1. B2 FeCo in Pm3̄m, #221, +1.6% strain applied along the [001] axis: r2SCAN computed E_gap 0.0 eV [experiment: unstrained FeCo (phase not stated): band gap = 0 eV (metallic, no gap)]
2. Al₂Ta₄CN in P312, #149: PBEsol computed E_gap 0.0 eV
3. TaCr8 in I4/mmm, +3.38% shear strain between [100] and [001]: v2-sregTM computed E_gap 0.0 eV
4. Pt₃TcO₆ in Cmmm, #65, under biaxial strain of +3% in the (010) plane, other dimensions fixed: HSE06 computed E_gap 0.0 eV
5. Bi₂Te₃O₁₀ in C2/c, #15: HSE06 computed E_gap 4.0 eV
6. SnAl₂BaO₆ in R3̄, #148: HSE06 computed E_gap 5.3 eV
7. Cu3Ga in Pm-3m: HISS computed E_gap 0.0 eV
8. CeCo2Ga2 in I4/mmm: r2SCAN computed E_gap 0.0 eV
9. GaBNP in Cmm2, #35: HISS+SOC computed E_gap 1.5 eV
10. Au6Sn2Bi3Sb in Amm2, +1.6% uniaxial strain along [001]: PBEsol computed E_gap 0.0 eV
11. CrSnInCl₆ in P3, #143: r2SCAN+rVV10 computed E_gap 1.9 eV
12. Pb2HfZrO6 in P4/mmm, on the lattice of Pb2HfTiO6: GW (G0W0@r2SCAN) computed E_gap 3.0 eV
13. PuGe in Pnma, #62: HSE06 computed E_gap 0.0 eV
14. NiCu₂SiSe₄ in Pmn2₁, #31: r2SCAN computed E_gap 0.0 eV
15. Mn₄Ta₂GeSi in P4/mmm, #123: PBEsol+SOC computed E_gap 0.0 eV
16. BiCa₄Se₂Cl in I4/mmm, #139: HSE06 computed E_gap 1.9 eV
17. C₈H₉NSe in P1̄, #2, (001) in-plane biaxial strain of +0.75%: HSEsol computed E_gap 2.8 eV
18. Cs2NaNF6 in Fm-3m, at 9 GPa: DD-PBE0 computed E_gap 5.8 eV
19. Ti₃AsO₂ in P3̄m1, #164, same cell size and shape as Ti₃PO₂: OFR2 computed E_gap 0.0 eV
20. C₄H₉N₅ in C2/c, #15, (001) in-plane biaxial strain of -1.5%: r2SCAN+D3(BJ) computed E_gap 5.6 eV
21. AuHf₄C₂As in P6̄m2, #187: r2SCAN computed E_gap 0.0 eV
22. Pb₂NbTiAs₂ in P4mm, #99: HSE06 computed E_gap 0.0 eV
23. Al₂Ag₂Co in R3m, #160, ferromagnetic (0001) planes stacked antiferromagnetically: r2SCAN computed E_gap 0.0 eV
24. Ge3Si3N8 in R3, +3% uniaxial strain along [0001], other dimensions held: evGW@r2SCAN computed E_gap 5.0 eV
25. Pd₃Co₂Fe₂ in R3m, #160: HSE06 computed E_gap 0.0 eV
26. AlB₄NSb₄ in R3m, #160, 5 GPa: LDA computed E_gap 0.0 eV
27. beta-tin(II) sulfide, (010) in-plane biaxial strain of +1%: r2SCAN computed E_gap 0.7 eV [experiment: unstrained SnS (orthorhombic distorted rocksalt): band gap = 1.1 eV]
28. ZnPb₄S₅ in I4, #79, same cell size and shape as Pb₄CdS₅: HSE06 computed E_gap 1.7 eV
29. Ni₄Zr₃Ge₂Si₂ in Immm, #71, (010) in-plane biaxial strain of +2%: LDA computed E_gap 0.0 eV
30. tausonite (strontium titanium oxide), (111) in-plane biaxial strain of +1.2%: evGW@r2SCAN computed E_gap 4.2 eV [experiment: unstrained SrTiO3 (perovskite, Pm-3m): band gap = 3.25 eV (indirect)]
31. Sr2NiAuAl4 in Amm2, -3% biaxial strain in the (001) plane: HSE06 computed E_gap 0.0 eV
32. LaYSbP in R3m: HSE06 computed E_gap 0.0 eV